Simulation summary

When LiNiGa6 [P4/mmm] is calculated with DFT (PBEsol), the density of states within about 0.2 eV of the Fermi level is 0.314 states/eV per atom.
We ran DFT (PBEsol) on cubic Fe₂NbSi [Fm3̄m, #225] and found that its density of states within about 0.2 eV of the Fermi level is 0.745 states/eV per atom, its mean Fermi velocity is 1.700 10⁵ m/s, its spin polarisation near the Fermi level is 93.26 %, its shear modulus (Hill average) is 39.45 GPa, its Young's modulus (Hill average) is 112.6 GPa and its elastic constant C11 is 268.8 GPa.